DFT results

At the GGA-PBEsol level, D019 WCo3 (P63/mmc) (remark: doubtful: the cells may be in different spin or electronic states, so their differences needn't come from the stated change) shows a D(E) averaged from about 0.4 eV below to about 0.4 eV above E_F of 0.826 states/eV per atom.
At the r²SCAN level, a Se atom occupying a Br lattice site (site 1 of 2) in Sc7CoBr12 (R-3, No. 148) (4.17% Se) shows a net spin magnetic moment per cell of 1 μB and a maximum spin magnetic moment on a single atom of 0.256 μB.